Computed values

- Sc4TaN5 (C2/m), (101) surface: r2SCAN surface formation energy 1.51 J m-2
- Zr₂CAs (10-12) (P6₃/mmc, hexagonal): r2SCAN surface formation energy 1.81 J m-2